Simulation summary

Fe4Co (I4/m, no. 87); DFT (r2SCAN); plasma energy: 6.03 eV; √⟨v_F²⟩: 5.96 ×10⁵ m/s; figure of merit ρ0λ: 10.3 ×10⁻¹⁶ Ω m²; lowest plasma frequency ωp: 5.82 eV; maximum Drude plasma frequency: 6.13 eV; ρλ product along the best axis: 9.56 ×10⁻¹⁶ Ω m²
Sc8Co2In (Imm2, no. 44); DFT (r2SCAN); plasma energy: 1.30 eV; √⟨v_F²⟩: 1.62 ×10⁵ m/s; figure of merit ρ0λ: 48.9 ×10⁻¹⁶ Ω m²; lowest plasma frequency ωp: 1.08 eV; maximum Drude plasma frequency: 1.44 eV; ρλ product along the best axis: 37.4 ×10⁻¹⁶ Ω m²
Mg3HfNi4 (P4/mmm); DFT (r2SCAN); plasma energy: 3.91 eV; √⟨v_F²⟩: 4.53 ×10⁵ m/s; figure of merit ρ0λ: 15.7 ×10⁻¹⁶ Ω m²; lowest plasma frequency ωp: 2.63 eV; maximum Drude plasma frequency: 4.42 eV; ρλ product along the best axis: 12.8 ×10⁻¹⁶ Ω m²
ZrAlB4 (P6/mmm, no. 191); DFT (r2SCAN); plasma energy: 5.41 eV; √⟨v_F²⟩: 7.56 ×10⁵ m/s; figure of merit ρ0λ: 13.6 ×10⁻¹⁶ Ω m²; lowest plasma frequency ωp: 5.31 eV; maximum Drude plasma frequency: 5.46 eV; ρλ product along the best axis: 12.7 ×10⁻¹⁶ Ω m²
Y2Ni4AuAs3 (P-4m2, no. 115); DFT (r2SCAN); plasma energy: 3.81 eV; √⟨v_F²⟩: 4.02 ×10⁵ m/s; figure of merit ρ0λ: 14.8 ×10⁻¹⁶ Ω m²; lowest plasma frequency ωp: 2.70 eV; maximum Drude plasma frequency: 4.25 eV; ρλ product along the best axis: 12.2 ×10⁻¹⁶ Ω m²
La6RuSb2 (P-62m, no. 189); r²SCAN+rVV10; plasma energy: 1.75 eV; √⟨v_F²⟩: 2.19 ×10⁵ m/s; figure of merit ρ0λ: 39.1 ×10⁻¹⁶ Ω m²; lowest plasma frequency ωp: 1.64 eV; maximum Drude plasma frequency: 1.94 eV; ρλ product along the best axis: 31.5 ×10⁻¹⁶ Ω m²
YPd4In (F-43m, no. 216); DFT (r2SCAN); plasma energy: 3.59 eV; √⟨v_F²⟩: 4.33 ×10⁵ m/s; figure of merit ρ0λ: 17.9 ×10⁻¹⁶ Ω m²
NbAuZnAl (Pmmm, no. 47); DFT (r2SCAN); plasma energy: 4.51 eV; √⟨v_F²⟩: 5.06 ×10⁵ m/s; figure of merit ρ0λ: 13.7 ×10⁻¹⁶ Ω m²; lowest plasma frequency ωp: 4.37 eV; maximum Drude plasma frequency: 4.63 eV; ρλ product along the best axis: 12.2 ×10⁻¹⁶ Ω m²
Ag4Cl5 (P-1, no. 2); r²SCAN+rVV10; plasma energy: 1.81 eV; √⟨v_F²⟩: 2.14 ×10⁵ m/s; figure of merit ρ0λ: 35.0 ×10⁻¹⁶ Ω m²; lowest plasma frequency ωp: 0.78 eV; maximum Drude plasma frequency: 2.40 eV; ρλ product along the best axis: 23.1 ×10⁻¹⁶ Ω m²
LaYPt4In2 (P-6m2, no. 187); DFT (r2SCAN); plasma energy: 4.50 eV; √⟨v_F²⟩: 5.66 ×10⁵ m/s; figure of merit ρ0λ: 15.3 ×10⁻¹⁶ Ω m²; lowest plasma frequency ωp: 3.61 eV; maximum Drude plasma frequency: 4.88 eV; ρλ product along the best axis: 13.2 ×10⁻¹⁶ Ω m²
Pd3PtBi2 (Immm, no. 71); DFT (r2SCAN); plasma energy: 4.20 eV; √⟨v_F²⟩: 4.67 ×10⁵ m/s; figure of merit ρ0λ: 14.8 ×10⁻¹⁶ Ω m²; lowest plasma frequency ωp: 3.78 eV; maximum Drude plasma frequency: 4.82 eV; ρλ product along the best axis: 10.9 ×10⁻¹⁶ Ω m²
TiMnCoRh (F-43m); DFT (r2SCAN); plasma energy: 3.15 eV; √⟨v_F²⟩: 3.44 ×10⁵ m/s; figure of merit ρ0λ: 19.0 ×10⁻¹⁶ Ω m²; charge-current spin polarization Pj: 89 %
SrAu6Zn6 (Immm, no. 71); DFT (r2SCAN); plasma energy: 5.69 eV; √⟨v_F²⟩: 8.88 ×10⁵ m/s; figure of merit ρ0λ: 14.1 ×10⁻¹⁶ Ω m²; lowest plasma frequency ωp: 5.15 eV; maximum Drude plasma frequency: 6.51 eV; ρλ product along the best axis: 11.3 ×10⁻¹⁶ Ω m²
TaNbNiP (P2_1/m, no. 11); DFT (r2SCAN); plasma energy: 3.49 eV; √⟨v_F²⟩: 3.75 ×10⁵ m/s; figure of merit ρ0λ: 15.8 ×10⁻¹⁶ Ω m²; lowest plasma frequency ωp: 2.84 eV; maximum Drude plasma frequency: 4.02 eV; ρλ product along the best axis: 11.9 ×10⁻¹⁶ Ω m²
Cs2KCu2Cl6 (C2/m); r²SCAN+U+rVV10; plasma energy: 0.80 eV; √⟨v_F²⟩: 1.17 ×10⁵ m/s; figure of merit ρ0λ: 94.6 ×10⁻¹⁶ Ω m²; lowest plasma frequency ωp: 0.09 eV; maximum Drude plasma frequency: 1.36 eV; ρλ product along the best axis: 32.5 ×10⁻¹⁶ Ω m²
LaAgAu4Ga2 (R-3m, no. 166); DFT (r2SCAN); plasma energy: 4.88 eV; √⟨v_F²⟩: 7.58 ×10⁵ m/s; figure of merit ρ0λ: 16.8 ×10⁻¹⁶ Ω m²; lowest plasma frequency ωp: 2.67 eV; maximum Drude plasma frequency: 5.67 eV; ρλ product along the best axis: 12.8 ×10⁻¹⁶ Ω m²
VGa12Al6 (R-3, no. 148); DFT (r2SCAN); plasma energy: 4.61 eV; √⟨v_F²⟩: 6.49 ×10⁵ m/s; figure of merit ρ0λ: 16.0 ×10⁻¹⁶ Ω m²; lowest plasma frequency ωp: 4.58 eV; maximum Drude plasma frequency: 4.66 eV; ρλ product along the best axis: 15.9 ×10⁻¹⁶ Ω m²
Y2MnC2 (C2/m, no. 12); DFT (r2SCAN); plasma energy: 1.89 eV; √⟨v_F²⟩: 2.80 ×10⁵ m/s; figure of merit ρ0λ: 41.1 ×10⁻¹⁶ Ω m²; lowest plasma frequency ωp: 1.51 eV; maximum Drude plasma frequency: 2.07 eV; ρλ product along the best axis: 36.1 ×10⁻¹⁶ Ω m²
Pd5Ag (Pmmn, no. 59); DFT (r2SCAN); plasma energy: 4.99 eV; √⟨v_F²⟩: 3.68 ×10⁵ m/s; figure of merit ρ0λ: 10.1 ×10⁻¹⁶ Ω m²; lowest plasma frequency ωp: 4.92 eV; maximum Drude plasma frequency: 5.03 eV; ρλ product along the best axis: 9.91 ×10⁻¹⁶ Ω m²
Hf4In3 (P6/mmm, no. 191); DFT (r2SCAN); plasma energy: 3.53 eV; √⟨v_F²⟩: 6.10 ×10⁵ m/s; figure of merit ρ0λ: 25.2 ×10⁻¹⁶ Ω m²; lowest plasma frequency ωp: 2.57 eV; maximum Drude plasma frequency: 4.93 eV; ρλ product along the best axis: 13.0 ×10⁻¹⁶ Ω m²
CsNiPaTe3 (P2_1/m, no. 11); r²SCAN+rVV10; plasma energy: 0.68 eV; √⟨v_F²⟩: 1.34 ×10⁵ m/s; figure of merit ρ0λ: 202 ×10⁻¹⁶ Ω m²; lowest plasma frequency ωp: 0.19 eV; maximum Drude plasma frequency: 1.10 eV; ρλ product along the best axis: 89.1 ×10⁻¹⁶ Ω m²
Pd5Pt7 (C2/m, no. 12); DFT (r2SCAN); plasma energy: 5.30 eV; √⟨v_F²⟩: 3.40 ×10⁵ m/s; figure of merit ρ0λ: 7.31 ×10⁻¹⁶ Ω m²; lowest plasma frequency ωp: 3.89 eV; maximum Drude plasma frequency: 6.32 eV; ρλ product along the best axis: 5.29 ×10⁻¹⁶ Ω m²
PtBi2S (R-3m, no. 166); DFT (r2SCAN); plasma energy: 6.76 eV; √⟨v_F²⟩: 10.2 ×10⁵ m/s; figure of merit ρ0λ: 11.5 ×10⁻¹⁶ Ω m²; lowest plasma frequency ωp: 6.50 eV; maximum Drude plasma frequency: 6.89 eV; ρλ product along the best axis: 11.3 ×10⁻¹⁶ Ω m²
Ba3AgSn3 (C2/m); DFT (r2SCAN); plasma energy: 1.78 eV; √⟨v_F²⟩: 3.34 ×10⁵ m/s; figure of merit ρ0λ: 56.6 ×10⁻¹⁶ Ω m²; lowest plasma frequency ωp: 1.17 eV; maximum Drude plasma frequency: 2.34 eV; ρλ product along the best axis: 38.0 ×10⁻¹⁶ Ω m²
Ti2Nb8Rh (C2/m, no. 12); DFT (r2SCAN); plasma energy: 3.99 eV; √⟨v_F²⟩: 2.82 ×10⁵ m/s; figure of merit ρ0λ: 9.48 ×10⁻¹⁶ Ω m²; lowest plasma frequency ωp: 3.76 eV; maximum Drude plasma frequency: 4.28 eV; ρλ product along the best axis: 8.52 ×10⁻¹⁶ Ω m²
SrCa12Ag6 (Im-3, no. 204); DFT (r2SCAN); plasma energy: 2.75 eV; √⟨v_F²⟩: 3.89 ×10⁵ m/s; figure of merit ρ0λ: 27.1 ×10⁻¹⁶ Ω m²
NiZn2 (Cmcm); DFT (r2SCAN); plasma energy: 6.11 eV; √⟨v_F²⟩: 7.73 ×10⁵ m/s; figure of merit ρ0λ: 10.4 ×10⁻¹⁶ Ω m²; lowest plasma frequency ωp: 5.42 eV; maximum Drude plasma frequency: 6.98 eV; ρλ product along the best axis: 7.98 ×10⁻¹⁶ Ω m²
Ta3GaB2 (P63/mmc); DFT (r2SCAN); plasma energy: 3.41 eV; √⟨v_F²⟩: 4.88 ×10⁵ m/s; figure of merit ρ0λ: 22.9 ×10⁻¹⁶ Ω m²; lowest plasma frequency ωp: 3.26 eV; maximum Drude plasma frequency: 3.71 eV; ρλ product along the best axis: 18.9 ×10⁻¹⁶ Ω m²
V6WRe (P4/mmm, no. 123); DFT (r2SCAN); plasma energy: 6.13 eV; √⟨v_F²⟩: 4.22 ×10⁵ m/s; figure of merit ρ0λ: 5.94 ×10⁻¹⁶ Ω m²; lowest plasma frequency ωp: 5.33 eV; maximum Drude plasma frequency: 6.50 eV; ρλ product along the best axis: 5.20 ×10⁻¹⁶ Ω m²
Ba3PdAu (C2/m); DFT (r2SCAN); plasma energy: 2.52 eV; √⟨v_F²⟩: 3.68 ×10⁵ m/s; figure of merit ρ0λ: 30.7 ×10⁻¹⁶ Ω m²; lowest plasma frequency ωp: 2.40 eV; maximum Drude plasma frequency: 2.65 eV; ρλ product along the best axis: 27.2 ×10⁻¹⁶ Ω m²
Rh2Te3 (R-3c); DFT (r2SCAN); plasma energy: 1.97 eV; √⟨v_F²⟩: 3.35 ×10⁵ m/s; figure of merit ρ0λ: 45.0 ×10⁻¹⁶ Ω m²; lowest plasma frequency ωp: 1.96 eV; maximum Drude plasma frequency: 1.97 eV; ρλ product along the best axis: 44.9 ×10⁻¹⁶ Ω m²
Pt2SnTe3 (P-3m1, no. 164); r²SCAN+rVV10; plasma energy: 4.09 eV; √⟨v_F²⟩: 6.19 ×10⁵ m/s; figure of merit ρ0λ: 19.7 ×10⁻¹⁶ Ω m²; lowest plasma frequency ωp: 3.22 eV; maximum Drude plasma frequency: 4.47 eV; ρλ product along the best axis: 16.7 ×10⁻¹⁶ Ω m²